Computed values

Crystal, Space group, System, Functional, Calculated max. energy gap near E_F [eV], Calculated electronic gap between occupied and empty levels [eV]
ordered ZnSe0.75Te0.25, "Pmm2, no. 25", "neutral vacant Te site, simulation box of 32 atoms", evGW0@PBEsol, 2.545, 2.545